Formula & Space group & Theory & Calculated E$_{g}$ [eV] \\
\hline
Sr$_{3}$AsBi & Pm-3m, no. 221 & PBEsol & 0.00 \\
CdSnO2 & P4mm & HSE06@PBE & 1.12 \\